Task: estimate the r²SCAN result for BaPPt₂ (I4₁/amd) (biaxially strained by +4.5% in the (110) plane).
Answer: strain perpendicular to the (110) plane -5.917 %